DFT results

## CaRhSb2 in R3m
r2SCAN results
mean atomic volume: 25 Å³/atom

## FeRu3Zn12 in Amm2
PET-OMat-S (machine-learned potential) results
isotropic aggregate V$_S$: 2.602 km/s
Θ$_D$ (elastic): 360.5 K

## MgAsP in Pna2$_1$
r2SCAN results
avg. distance from As to its 2 NNs: 2.313 Å

## Zr$_5$Ti$_2$N$_7$ in I4/mmm
r2SCAN+SOC results
electronic DOS in a window of about ±0.4 eV centered on the Fermi energy: 0.386 states/eV per atom

## lacunar spinel Ti$_4$GaS$_8$
LDA results
electronic DOS in a window of about ±0.4 eV centered on the Fermi energy: 0.660 states/eV per atom

## SrAl2P2 in P63/mmc, Ga substituting for Al, 1 in 12
HSE06 results
remark: doubtful
calculated maximum bandgap in the neighbourhood of the Fermi energy: 0.647 eV

## BaTiO$_3$ in C222$_1$, Ni on the Ti site (NiTi) (site 1 of 2), 1/6 substitution
HSE06 results
calculated maximum bandgap in the neighbourhood of the Fermi energy: 2.255 eV
calculated HOMO-LUMO energy gap ΔE$_{HL}$: 2.255 eV
measured: undoped BaTiO3 (tetragonal, P4mm): band gap = 3.2 eV (approximate)

## (100) CrMnSb$_2$O$_8$ surface in Cmmm, t$_{film}$ = 9.6 Å
PBEsol results
remark: not the ground state; doubtful: this method may have relaxed the cell to another structure than the given one
electronic DOS in a window of about ±0.2 eV centered on the Fermi energy: 0.177 states/eV per atom
spin polarization near the Fermi level: 85.80 %
maximum site-projected spin moment: 2.757 μB

## GdAgCu4 in F-43m
HSE06 results
electronic DOS in a window of about ±0.4 eV centered on the Fermi energy: 0.371 states/eV per atom
spin polarization near the Fermi level: -13.94 %
maximum site-projected spin moment: 7.148 μB

## W2C in Pbcn, P substituting for C, 12.5% P
HISS+SOC results
remark: doubtful: the cell isn't fully relaxed
electronic DOS in a window of about ±0.4 eV centered on the Fermi energy: 0.382 states/eV per atom

## Sr2YRh4Sb3 in P-4m2
PBEsol results
electronic DOS in a window of about ±0.4 eV centered on the Fermi energy: 0.644 states/eV per atom

## WPO$_5$ in C2/c, Cl on the O site (ClO) (site 2 of 3), 1/20 substitution
WC results
electronic DOS in a window of about ±0.4 eV centered on the Fermi energy: 0.419 states/eV per atom